DFT results

HLE17 gives CsCdTlCl₆ (P312) (remark: doubtful) a hole mass (harmonic mean over directions) of 5.136 m_e.
PBEsol gives CaMg₅P₄ (P3̄m1) a hole mass (harmonic mean over directions) of 0.309 m_e, a shear modulus (Hill average) of 35.55 GPa, a Young's modulus (Hill average) of 89.49 GPa, an elastic constant C11 of 117.0 GPa and an elastic constant C12 of 49.76 GPa.
LDA predicts that Al3BP3N (Pmm2) (remark: doubtful) has a hole mass (harmonic mean over directions) of 0.522 m_e.
BEEF-vdW gives Ca₂SeH₂ (I4/mmm) (remark: doubtful) a hole mass (harmonic mean over directions) of 0.765 m_e.
r2SCAN gives SrZnTeO₅ (C2/c) (remark: doubtful) a hole mass (harmonic mean over directions) of 2.030 m_e.
HSE06+D3(BJ) gives InS₃ (P1) a hole mass (harmonic mean over directions) of 1.679 m_e, a shear modulus (Hill average) of 9.50 GPa, a Young's modulus (Hill average) of 24.99 GPa, a highest zone-centre vibration of the computed cell of 486.5 cm⁻¹ and a Poisson's ratio (Hill average) of 0.315.
LDA gives LiYPtSi (F-43m) a hole mass (harmonic mean over directions) of 0.303 m_e, a shear modulus (Hill average) of 42.64 GPa, a Young's modulus (Hill average) of 114.7 GPa, an elastic constant C11 of 176.0 GPa and an elastic constant C12 of 96.98 GPa.
LDA gives Pb₂NiF₆ (P3̄) (remark: doubtful) a hole mass (harmonic mean over directions) of 6.052 m_e.
r2SCAN predicts that K₂PdF₃Cl (Amm2) (remark: doubtful) has a hole mass (harmonic mean over directions) of 1.724 m_e.
PBEsol predicts that Cu₂CdSiS₂Se₂ (Fmm2) has a hole mass (harmonic mean over directions) of 0.386 m_e, a shear modulus (Hill average) of 27.69 GPa, a Young's modulus (Hill average) of 74.17 GPa, a Poisson's ratio (Hill average) of 0.339 and a longitudinal speed of sound in a polycrystal of 4.757 km/s.
LDA gives Rb₂PdH₆ (Fm3̄m) (remark: doubtful) a hole mass (harmonic mean over directions) of 1.808 m_e.
r²SCAN+D3(BJ) predicts that GaSBr (C2/m) has a hole mass (harmonic mean over directions) of 0.888 m_e.
rVV10 predicts that CaAgSI (R-3m) has a hole mass (harmonic mean over directions) of 1.048 m_e, a shear modulus (Hill average) of 13.64 GPa, a Young's modulus (Hill average) of 35.59 GPa, an elastic constant C11 of 60.04 GPa and an elastic constant C12 of 23.82 GPa.
r2SCAN gives CdBe₅S₅Se (P3m1) a hole mass (harmonic mean over directions) of 0.691 m_e.
r²SCAN+D3(BJ)-ATM predicts that LuGa4N5 (I4/m) has a hole mass (harmonic mean over directions) of 0.454 m_e.
r²SCAN+D3(BJ) predicts that ZrSnPtS₆ (Cm) has a hole mass (harmonic mean over directions) of 0.879 m_e.
PBEsol gives MgCu2HfTe4 (I-42m) a hole mass (harmonic mean over directions) of 0.851 m_e.
LDA gives BaSrAuP (F-43m) a hole mass (harmonic mean over directions) of 0.233 m_e.
r2SCAN predicts that Ba3SnS4O (R3m) (remark: doubtful) has a hole mass (harmonic mean over directions) of 1.081 m_e.
optB88-vdW predicts that Cs₂Zn₂AsP (C2/m) has a hole mass (harmonic mean over directions) of 0.107 m_e.
MGGAC gives CuNCO (P2₁/m) a hole mass (harmonic mean over directions) of 1.625 m_e.
rVV10 predicts that MgV₂F₆ (C2/m) (remark: not the ground state; doubtful) has a hole mass (harmonic mean over directions) of 5.683 m_e.
PBEsol predicts that Sr₂PdO₄ (Cmmm) has a hole mass (harmonic mean over directions) of 1.521 m_e, a shear modulus (Hill average) of 46.54 GPa, a Young's modulus (Hill average) of 120.1 GPa, a Poisson's ratio (Hill average) of 0.290 and a longitudinal speed of sound in a polycrystal of 5.614 km/s.
r2SCAN gives PbZn₄Te₅ (Imm2) a hole mass (harmonic mean over directions) of 0.517 m_e.